| Crystal | Case | Functional | Remark | Result |
|---|---|---|---|---|
| initially bare (-111) surface of monoclinic ZrO2 with sulfur replacing 3.0 oxygen atoms per square nanometer | periodic surface cell, 1.33 nm² in area | r2SCAN+rVV10 | from a provisional projection | mean ICOHP per S-Zr bond, added S with 3 Zr neighbors -3.51 eV; mean ICOBI per S–Zr bond, added S with 3 Zr neighbors 0.65 |
| the gas-phase dissociative ionization e⁻ + AlF(OH)2 → AlF(OH)⁺ + OH + 2 e⁻ | - | CCSD(T)//ωB97X-D3(BJ) | not checked against measurements | 0 K thermochemical threshold energy 13.44 eV |
| bare anatase-phase TiO2 (101) substrate | Cl atom (bonded to 2 Ti of the surface) of the adsorbed product of the step MoO2Cl* → MoO2* + Cl* (earlier: MoO2Cl2 dissociates at its bond to Cl), adsorbed at a surface density of 0.86 × 10¹⁴ per cm² | r2SCAN ΔSCF on r2SCAN+rVV10 geometries | not checked against measurements; the product may have lower forms | chemical shift ΔEb of the chlorine 2p3/2 binding energy relative to chlorine bonded to molybdenum in MoO2Cl2 vapour -2.63 eV; Cl 2p3/2 XPS shift due to initial-state effects, relative to Mo-bound Cl in MoO2Cl2 vapor -1.01 eV; final-state component ΔE_final of the Cl 2p3/2 shift from Cl bonded to Mo in MoO2Cl2 gas -1.62 eV |
| Si dangling bond with two N and one O back bonds near the Si(001)/Si2N2O interface | 3.4 Å into the amorphous Si2N2O from interface 2, total charge 0, reaction: Si-H + H′2 → Si-H′ + HH′ | HISS | one path at one site in one model; not checked against measurements | forward reaction barrier 2.61 eV; reverse reaction barrier 2.61 eV; energy of reaction (final minus initial state) 0.00 eV |
| B2 AlRu | - | optB88-vdW//rev-vdW-DF2 | not checked against measurements | ΔGf(200 °C), harmonic approximation -0.636 eV per atom; ΔGf(300 °C), harmonic approximation -0.633 eV per atom; ΔGf(400 °C), harmonic approximation -0.631 eV per atom |
| bare Ru(0001) slab | O atom (bonded to C, and to Ru of the surface) of intact adsorbed HCOOH, adsorbed at a surface density of 0.99 × 10¹⁴ per cm² | PBEsol ΔSCF on r2SCAN+rVV10 geometries | not checked against measurements; at best metastable, as a reacted form is lower | O 1s binding energy shift relative to O bonded to C in gas-phase HCOOH (work function of the adsorbate-free surface added) -1.44 eV |
| F-doped silicon oxide (SiOF) with 7 at.% F (amorphous Si36F8O68 model) | reaction Si-O + HF → Si-F + H-O of one molecule with one Si-O bond, single bond of length 1.62 Å chosen for a low saddle-point energy, nearest neighbours 1 F and 3 O for the attacked Si and 2 Si for the leaving O, angle at the latter 122° | PBE0-D3(BJ) on r2SCAN+rVV10 geometries | barely checked against measurements; the glass is a bond-switching model; probably about 0.2 eV too low, to judge by coupled cluster on molecules; the attacked bond doesn't fully break | reaction barrier measured from the free molecule and the empty glass 0.73 eV; Ea (from the molecule's lowest state next to the bond) 1.04 eV |
| In-Ga-Zn oxide (amorphous, 1:3:2 metal atomic ratio) | O atom (neighbours Ga at 1.84 Å (which has 3 O), Zn at 2.15 Å (4 O), In at 2.40 Å (6 O), In at 2.44 Å (6 O); 2.35 Å from the defect) at an O vacancy (charge +1; the missing O was bonded to 1 In and 3 Ga; nearest metals Ga at 1.6 Å, Ga at 1.8 Å, Ga at 2.3 Å, In at 2.4 Å and Ga at 3.2 Å) | DFT (r2SCAN) | not checked against measurements; a learned potential made the glass; this form is never the stable one in HSE06 | isotropic ¹⁷O hyperfine constant a_iso -46.0 MHz; smallest-magnitude principal component of the oxygen-17 hyperfine interaction -29.9 MHz; principal ¹⁷O hyperfine coupling constant of intermediate magnitude -30.3 MHz; oxygen-17 principal hyperfine parameter A of largest magnitude -77.8 MHz |